HSi(0001) surface in P-3m1, #164, outermost layer H, subsurface Si, from the bulk band edges / r²SCAN+rVV10 / CBM depth below vacuum: 3.08 eV
Ge-I, Sn(Ge)-H(i) complex / HSE06 / E_b (E_F at the VBM, positive = bound): -0.04 eV / E_b (E_F at midgap, positive = bound): -0.04 eV / E_b (E_F at the CBM, positive = bound): 0.05 eV / E_b (neutral pair from neutral constituents, positive = bound): 0.06 eV
anti-K2NiF4-type Bi2Ca4O, point defect N(O) / r²SCAN+rVV10 with HSE06 band edges / (0/−) acceptor level above the valence band: 0.01 eV / (0/−) acceptor level below the conduction band: 1.42 eV
monoclinic HfO2, point defect Mg(i) / HSE06 (remark: further charges may be stable) / (2+/+) double donor level above the valence band: 5.12 eV / (2+/+) double donor level below the conduction band: 0.60 eV / (+/0) donor level above the valence band: 5.14 eV / (+/0) donor level below the conduction band: 0.58 eV